{"compound": "α-cristobalite SiO2(101) with 4.9 single silanols per nm²", "system": "etch step (*O)3SiF + HBr(g) → (*O)2SiBrF + *OH (HBr breaking the Si-O back bond), 1.63 nm² cell", "method": "transition-state theory on HSE06-D3(BJ)//r²SCAN+rVV10", "remark": "r2SCAN+rVV10 missed its lab check on barriers", "log base 10 of the number of barrier crossings per second per open site from the gas at 25 °C and 1 Torr": -16.9, "log base 10 of the number of barrier crossings per second per open site from the gas at 250 °C and 1 Torr": -8.8, "log base 10 of the number of barrier crossings per second per open site from the gas at 600 °C and 1 Torr": -4.4, "log10(k/s⁻¹) for barrier crossing from the adsorbed state at 25 °C": -12.4, "log10(k/s⁻¹) for barrier crossing from the adsorbed state at 250 °C": -2.0, "log10(k/s⁻¹) for barrier crossing from the adsorbed state at 600 °C": 3.6}